{"formula": "trigonal KAgBr₂", "sg": "No. 164", "case": "(10-10)-oriented surface, t_film = 7.3 Å", "xc": "HSE06@PBE", "calculated smallest direct gap [eV]": 3.670}
{"formula": "cubic IrSi₂", "sg": "No. 225", "case": "(111)-oriented surface, t_film = 13.1 Å", "xc": "PET-OMat-S (machine-learned potential)", "surface energy [J/m2]": 0.97}
{"formula": "sphalerite-type CdTe", "case": "(110)-oriented surface, t_film = 11.5 Å", "xc": "PBE+D3", "remark": "doubtful: it includes the strain energy of another functional's geometry", "surface energy [J/m2]": 0.36}
{"formula": "fcc Ag", "case": "Pd at a substitutional site, 3.7% Pd doping", "xc": "r2SCAN", "lattice constant a [Å]": 4.098, "mean distance from the doped site to its 12 nearest neighbours [Å]": 2.883, "change in volume per atom [%]": -0.436}
{"formula": "petříčekite (CuSe₂)", "case": "(110)-oriented surface, t_film = 7.9 Å", "xc": "PBE", "mean distance to the nearest neighbour [Å]": 2.399, "distance between the film's outermost nuclei [Å]": 6.874, "shortest distance between two atoms [Å]": 2.372}
{"formula": "trigonal ordered CdSe₀.₇₅Te₀.₂₅", "sg": "No. 156", "case": "Se-site P (site 1 of 3), doped at 1 in 12, biaxially strained by +2.4% in the (0001) plane", "xc": "PBE", "substitution energy [eV]": 2.07}
{"formula": "orthorhombic ordered Cd₀.₅Zn₀.₅Sb₂", "sg": "No. 22", "case": "(110)-oriented surface, t_film = 9.2 Å", "xc": "PBE", "surface energy [J/m2]": 0.36}
{"formula": "trigonal Cu₃Zn₂Pd", "sg": "No. 164", "xc": "PET-MAD-S 1.6 (machine-learned potential)", "remark": "doubtful: the cell and its end members may not have kept one structure", "energy of mixing from CuZn and CuPd in the Pm-3m structure [meV/atom]": -81.35}
{"formula": "paraguanajuatite (Bi₂Se₃)", "case": "2D slab, 2-layer", "xc": "PBE+D3", "ionization energy [eV]": 5.58}
{"formula": "rhombohedral Y₃In₂N₅", "sg": "No. 166", "case": "(11-20)-oriented surface, t_film = 6.9 Å", "xc": "HSE06", "ionization energy [eV]": 4.08}
{"formula": "monoclinic Pt₆NiPdSi₈", "sg": "No. 6", "xc": "r2SCAN", "remark": "doubtful: it includes the strain energy of another functional's geometry", "energy of mixing from Pt3NiSi4 and Pt3PdSi4 in the Pmc21 structure [meV/atom]": 1.691}
{"formula": "CsRbH4P2O8", "sg": "Pm", "xc": "PBE", "remark": "doubtful: the cell and its end members may not have kept one structure", "energy of mixing from RbH2PO4 and CsH2PO4 in the P21/m structure [meV/atom]": 1.778}
{"formula": "BiSbSeTe2", "sg": "R3m", "xc": "PBE0@PBE", "calculated smallest direct gap [eV]": 0.895}
{"formula": "In₅AlTe₆", "case": "2D slab", "xc": "HSE06@PBE", "calculated band gap [eV]": 2.18}
{"formula": "rhombohedral ordered In₀.₄Ga₀.₂Al₀.₄P", "sg": "No. 160", "xc": "SevenNet-0 (machine-learned potential)", "elastic constant C44 [GPa]": 25.88}
{"formula": "W2S3Se", "sg": "P-3m1", "case": "neutral Se-on-S antisite (site 2 of 3), 36-atom cell", "xc": "PBE0@PBE", "calculated widest gap near the Fermi level [eV]": 1.974, "calculated gap between filled and empty levels [eV]": 1.974}